Simulation summary

At the transition-state theory on HSE06-D3(BJ)//r²SCAN+rVV10 level, the reaction O-H* + MoOCl4 → O-MoOCl3* + HCl at a full inhibitor layer of trimethoxy(propyl)silane (bound by Si(nPr)(OMe)3 + H* → SiC5H13O2* + CH4O; 2.8 per nm²) on a-SiO<sub>2</sub> with a surface OH coverage of 4.1 per nm² (lateral cell area 1.45 nm², under 10 Pa of gas) (remark: not checked against measurements; one patch of a glass that a learned potential made; the slab has a lower form; with estimated vibrations) shows a log10 of the rate constant of the reaction from the adsorbed state in s⁻¹ (400 °C) of -10.9. At the rev-vdW-DF2 level, GaMe3 adsorbed on TiN(111), with a full layer of O in the places of the next N, and H on one O in three (molecular adsorbate, areal density 1.08 nm⁻²) (remark: an idealized termination) shows a shortest bond from adsorbate Ga to surface O of 2.21 Å. According to r²SCAN+rVV10, a C atom (in C14H17Ru; bonded to 3 C and Ru; one of 2 alike) of the adsorbed product of the step Ru(EtCp)2 → C14H17Ru* + H* (Ru(EtCp)2 dissociates at a C-H bond of an ethyl's CH3) on clean Ir(111) (adsorbed at an areal density of 0.98/nm²) (remark: the product may have lower forms) has a shortest bond length C-C of 1.42 Å, a longest bond length C-C of 1.48 Å, a bond length C-Ru of 2.17 Å and a height above the adsorbate-free surface's top heavy atom of 3.2 Å. At the r²SCAN + a Boltzmann size-effect model level, SrAg<sub>2</sub>Ge<sub>2</sub> (space group I4/mmm, No. 139) (single-crystalline, (101) top surface, in-plane current with I ⟂ [010], specularity parameter p = 0 at all surfaces) (remark: not checked against measurements; its bulk resistivity comes from a calculation that missed its lab check) shows a square-wire resistivity at 295 K (5 nm wide) of 32.4 μΩ cm, a square-wire resistivity at 295 K (10 nm wide) of 21.3 μΩ cm and a square-wire resistivity at 295 K (20 nm wide) of 15.6 μΩ cm. At the transition-state theory on r²SCAN+rVV10 level, the reaction Sc-O + H2O → Sc-OH + H-O of one molecule with one Sc-O bond in amorphous Sc<sub>2</sub>O<sub>3</sub> network (one typical reaction site, bond length 2.31 Å, first shell of the attacked Sc: 7 O, of the leaving O: 4 Sc at 90°, 100° and 132° to the bond) (remark: not checked against measurements; a learned potential made the glass; other bonds change too; the search is unsure in glasses with a metal; rough, as the saddle's unstable mode wasn't resolved; a higher saddle may lie on the way; no tunnelling or back reaction) shows a log10 of the rate per bond in s⁻¹ (in equilibrium with the gas at 1 bar, 400 °C) of -8.4 and a log10 of the rate per bond in s⁻¹ (in equilibrium with the gas at 1 bar, 900 °C) of -3.0. At the rev-vdW-DF2 level, SiI<sub>2</sub>OCH(CH<sub>3</sub>)<sub>2</sub>* → CH<sub>3</sub>CH(CH<sub>3</sub>)O* + SiI<sub>2</sub>* on Si-terminated C54-TiSi<sub>2</sub>(111) (remark: this method missed its lab check) shows an activation barrier from the adsorbed reactant of 0.56 eV. At the transition-state theory on optB88-vdW//r²SCAN+rVV10 level, the reaction O-H* + HfCl4 → O-HfCl3* + HCl on a-HfO<sub>2</sub> with a surface OH coverage of 6.7 per nm² (lateral cell area 1.19 nm², under 10 Pa of gas) (remark: not checked against measurements; one patch of a glass that a learned potential made) shows a Arrhenius activation energy of desorption of the gaseous product (250 °C) of 0.17 eV and a log10 of the rate constant of desorption of the gaseous product in s⁻¹ (250 °C) of 12.6. According to B2GP-PLYP-D3(BJ)//ωB97X-D3(BJ), the gas-phase ion-pair formation e⁻ + HiPr-fmd → iPr-fmd⁺ (rearranged) + H⁻ + e⁻ (parent molecule: N,N'-diisopropylformamidine) (remark: not checked against measurements) has a thermochemical threshold energy at 0 K of 9.10 eV. According to r²SCAN+rVV10, MeNH2 adsorbed on bare NiSi(010), in the setting Pnma, whose b is the shortest axis (molecular adsorbate, areal density 0.89 nm⁻²) (remark: the thin slab distorts; the surface is metastable, as it has a lower form) has a shortest bond from adsorbate N to surface Si of 1.93 Å, a largest change in C-N bond length on adsorption of 0.022 Å, a largest change in N-H bond length on adsorption of 0.012 Å and a largest change in C-H bond length on adsorption of -0.009 Å. At the PBEsol on r²SCAN geometries level, Sc substituting for Mo at the unstable stacking fault for 1/2[11-1] slip on (112) in Mo (molybdenum) (space group Im-3m, No. 229) (remark: not checked against measurements; the reference site may not be converged) shows a segregation energy (on the site nearest the fault plane, negative if bound) of -0.212 eV. According to DD-PBE0 on HSE06 geometries, the O self-interstitial complexed with H at an interstitial site in InGaZnO<sub>4</sub> (IGZO) (space group P2/m, No. 10) (Ga and Zn ordered in rows, charge 0, spin 1/2, about C1 symmetry, nucleus: In with 6 O at 2.16 to 2.24 Å, 5.07 Å from the atom with the most spin) (remark: this charge is never the stable one) has a quadrupole coupling eQVzz/h of ¹¹⁵In of 198 MHz and a net spin on the atom (in its Voronoi cell) of 0.000 electrons. According to transition-state theory on rev-vdW-DF2//r²SCAN+rVV10, the reaction MeSH → CH3S* + H* (by C-H scission; MeSH = methanethiol) on bare W(110) (1.13 nm² cell, gas at 10 Pa) (remark: this method missed its lab check on sticking probabilities; with estimated vibrations) has a log10 of the rate constant of the reaction from the adsorbed state in s⁻¹ (250 °C) of 7.1. According to r²SCAN+rVV10, antipolar orthorhombic (Pbca) Hf0.5Zr0.5O2 with Ce on 6.25% of the cation sites (clamped to the polar phase's (111) plane at -3% biaxial strain, in its own lowest orientation, one quasi-random Hf15Zr15Ce2O64 cell) has a mean Bader charge of Ce of 2.40 e, a mean Bader charge of Hf of 2.72 e, a mean Bader charge of Zr of 2.68 e and a mean Bader charge of O of -1.34 e. According to rev-vdW-DF2, CC(O)CHCO on Rh(211) (remark: this method missed its lab check) has a formation energy (against CH4(g), H2O(g) and H2(g)) of 4.82 eV. At the r²SCAN+rVV10 level, the reaction Si-N + CH3OH → Si-OCH3 + H-N of one molecule with one Si-N bond in Si<sub>36</sub>N<sub>22</sub>C<sub>28</sub>H<sub>54</sub> model of a-SiCN:H at 39 at% H (at one 1.79 Å bond selected for low product energy, attacked Si coordinated by 4 N, leaving N by 3 Si, Si–N–Si angles of 112° and 127° to the breaking bond) (remark: this method missed its lab check on reaction energies; the glass is a bond-switching model) shows a reaction energy (from the free gas and the empty glass, negative if favourable) of -1.91 eV. According to transition-state theory on optB88-vdW//r²SCAN+rVV10, the reaction O-H* + Ru(EtCp)2 → O-Ru(EtCp)* + EtCpH (Ru(EtCp)2 = bis(ethylcyclopentadienyl)ruthenium) at a full inhibitor layer of trimethoxy(propyl)silane (bound by Si(nPr)(OMe)3 + H* → SiC5H13O2* + CH4O; 2.0 per nm²), less one molecule per cell, on native oxide of tungsten, modeled as amorphous WO<sub>3</sub> with 4.1 OH per nm² (lateral cell area 1.46 nm², under 10 Pa of gas) (remark: not checked against measurements; from a constrained structure, not a true saddle; one patch of a glass that a learned potential made; with estimated vibrations) has a Arrhenius activation energy of the reaction from the adsorbed state (250 °C) of 1.04 eV, a log10 of the rate constant of the reaction from the adsorbed state in s⁻¹ (250 °C) of 3.2 and a log10 of the reaction probability per collision (250 °C) of -6.1.